ordered Mg2Si0.25Ge0.75 (#221) by DFT (LDA) (remark: doubtful: the gap is so narrow that the bands may be inverted) -> electron effective mass m* 0.23 m_e
Zn2HfGeO6 (R3) by DFT-PBEsol -> electron effective mass m* 0.30 m_e
SnGe2SeTe2 (#156) by PW91 -> electron effective mass m* 0.29 m_e
ordered Ga0.375Al0.625Sb (#8) by DFT-PBE -> electron effective mass m* 0.03 m_e
BaCu2O2 (I41/amd) by DFT (r2SCAN) -> electron effective mass m* 0.37 m_e
calcium magnesium cobalt sulfide CaMgCo4S8 (#216) by DFT (LDA) -> electron effective mass m* 0.39 m_e
lithium aluminum oxide LiAl5O8 (#53) by PBE+U -> electron effective mass m* 0.40 m_e
Zn4S2SeTe (#6) by DFT-PBEsol -> electron effective mass m* 0.14 m_e
gold bromide AuBr (#138), 2D sheet, thickness of 4 layers by r2SCAN+D3(BJ) (remark: doubtful) -> electron effective mass m* 0.67 m_e
Cd2HgCl6 (C2/m) by PBE+D3(BJ) -> electron effective mass m* 0.46 m_e
gallium aluminum indium oxide Ga2AlInO6 (#146) by DFT (r2SCAN) -> electron effective mass m* 0.28 m_e
indium gallium aluminum arsenide InGaAlAs3 (#156) by DFT-PBE (remark: doubtful: the gap is so narrow that the bands may be inverted) -> electron effective mass m* 0.03 m_e